Compound	Case	Theory	Remark	Result
amorphous In-Ga-Zn oxide (In:Ga:Zn = 2:1:1)	O atom (bonded to 2 In and 1 Zn; to 3 In without the defect; 2.83 Å from the defect) at an O vacancy holding two H (charge 0; as two H on metals; the missing O was bonded to 4 In; nearest metals In at 1.9 Å, In at 2.4 Å, In at 2.6 Å, In at 3.5 Å and In at 3.6 Å)	HSE06 on r²SCAN geometries	such values missed their lab check; a learned potential made the glass; includes a lasting rearrangement of the glass	¹⁷O quadrupole coupling C_Q (eQV_zz/h) 4.40 MHz
amorphous Ga₂O₃	O atom (bonded to 3 Ga; 2.46 Å from the defect) at an O vacancy holding two H (charge 0; as two H on metals; the missing O was bonded to 3 Ga; nearest metals Ga at 1.7 Å, Ga at 1.9 Å, Ga at 2.1 Å, Ga at 2.9 Å and Ga at 3.2 Å)	HSE06 on r²SCAN geometries	such values missed their lab check; a learned potential made the glass	¹⁷O quadrupole coupling C_Q (eQV_zz/h) 3.56 MHz
low-density amorphous structure of InGaZnO₄ at 5.24 grams per cubic centimetre	O atom (bonded to 2 Ga and 1 Zn; 2.78 Å from the defect) at an O vacancy (charge +2; the missing O was bonded to 2 Ga and 1 Zn; nearest metals Ga at 2.3 Å, Ga at 2.8 Å, Zn at 3.4 Å and In at 4.0 Å)	LAK on r²SCAN geometries	such values missed their lab check; a learned potential made the glass	¹⁷O quadrupole coupling C_Q (eQV_zz/h) -4.59 MHz
a-InGaZnO (In:Ga:Zn = 4:2:3)	O atom (bonded to 2 In and 1 Zn; 3.82 Å from the defect) at an O vacancy (charge +2; the missing O was bonded to 1 In, 1 Ga and 2 Zn; nearest metals Zn at 2.1 Å, In at 2.5 Å, Ga at 2.6 Å, Zn at 2.7 Å and Zn at 3.5 Å)	LAK on r²SCAN geometries	such values missed their lab check; a learned potential made the glass; includes a lasting rearrangement of the glass	¹⁷O quadrupole coupling C_Q (eQV_zz/h) 4.82 MHz
amorphous In-Ga-Zn oxide (In:Ga:Zn = 3:1:2)	O atom (bonded to 2 In and 2 Zn; 2.70 Å from the defect) at interstitial H (charge -1; as H on metal; nearest metals In at 1.7 Å, Zn at 2.4 Å, Zn at 2.4 Å, Zn at 2.5 Å and In at 2.8 Å)	LAK on r²SCAN geometries	such values missed their lab check; a learned potential made the glass; usually not the lowest form at this charge	¹⁷O quadrupole coupling C_Q (eQV_zz/h) -2.25 MHz
a-InGaZnO (In:Ga:Zn = 2:1:2)	O atom (bonded to 3 In and 1 Zn; 2.89 Å from the defect) at an O vacancy holding one H (charge -1; as H on metal; the missing O was bonded to 2 In and 2 Zn; nearest metals In at 2.2 Å, In at 2.2 Å, Zn at 2.5 Å, Zn at 2.9 Å and Zn at 3.0 Å)	HSE06 on r²SCAN geometries	such values missed their lab check; a learned potential made the glass; it may ionize in a larger cell; metals trap two of the electrons, and in HSE06 such forms are almost never as stable as charge +1; includes a lasting rearrangement of the glass	¹⁷O quadrupole coupling C_Q (eQV_zz/h) -3.28 MHz
amorphous In-Zn oxide (In:Zn = 5:1)	O atom (bonded to 3 In; 1.64 Å from the defect) at interstitial H (charge -1; as a hydroxyl; nearest metals In at 2.6 Å, In at 2.7 Å, In at 2.8 Å, In at 2.9 Å and In at 2.9 Å)	HSE06 on r²SCAN geometries	such values missed their lab check; a learned potential made the glass; it may ionize in a larger cell; metals trap two of the electrons, and in HSE06 such forms are almost never as stable as charge +1; includes a lasting rearrangement of the glass	¹⁷O quadrupole coupling C_Q (eQV_zz/h) 3.30 MHz
a-In-Ga-O (cation ratio In:Ga = 1:5)	O atom (bonded to 2 In and 2 Ga; 3.34 Å from the defect) at interstitial H (charge -1; as a hydroxyl; nearest metals Ga at 2.5 Å, In at 2.5 Å, Ga at 2.5 Å, Ga at 2.8 Å and In at 2.9 Å)	r²SCAN	such values missed their lab check; a learned potential made the glass; metals trap two of the electrons, and in HSE06 such forms are almost never as stable as charge +1	¹⁷O quadrupole coupling C_Q (eQV_zz/h) -4.39 MHz; asymmetry η_Q of the quadrupole coupling tensor 0.09
amorphous In₂O₃	O atom (bonded to 3 In at 2.11 to 2.13 Å), defect-free, quenched sample 3	HSE06 on r²SCAN geometries	such values missed their lab check; a learned potential made the glass	¹⁷O quadrupole coupling C_Q (eQV_zz/h) 2.62 MHz
a-In-Zn-O (cation ratio In:Zn = 1:3)	O atom (bonded to 1 In and 3 Zn at 1.91 to 2.24 Å), defect-free, quenched sample 4	r²SCAN with semicore states	such values missed their lab check; a learned potential made the glass; the sign means little, as η is near 1	¹⁷O quadrupole coupling C_Q (eQV_zz/h) -2.15 MHz
a-InGaZnO (In:Ga:Zn = 5:1:6)	O atom (bonded to 1 Ga and 3 Zn; 3.00 Å from the defect) at interstitial H (charge -1; as H on metal; nearest metals Zn at 1.7 Å, In at 2.0 Å, In at 2.6 Å, Zn at 3.0 Å and Ga at 3.1 Å)	r²SCAN	such values missed their lab check; a learned potential made the glass; usually not the lowest form at this charge	¹⁷O quadrupole coupling C_Q (eQV_zz/h) -2.98 MHz; asymmetry η_Q of the quadrupole coupling tensor 0.40